Calculations on Ti3N (space group Cmmm) with DFT (r2SCAN) yield an E_f of -1.1 eV atom⁻¹. Calculations on RuMnAs (space group P-62m) with DFT (r2SCAN) yield an E_f of -0.4 eV atom⁻¹.